DD-RSH-CAM predicts that Ir on Ta's site in Ta3N5 [Cmcm] (on the 8f site with 6 N neighbours at a mean 2.09 Å) has a nearest-neighbour distance dNN of Ir (neighbour: N), charge +6 of 1.75 Å, an Ir off-site displacement, q = +6 of 0.30 Å, a nearest-neighbour distance dNN of Ir (neighbour: N), charge +5 of 1.82 Å, an Ir off-site displacement, q = +5 of 0.24 Å, a nearest-neighbour distance dNN of Ir (neighbour: N), charge +4 of 1.89 Å and an Ir off-site displacement, q = +4 of 0.17 Å.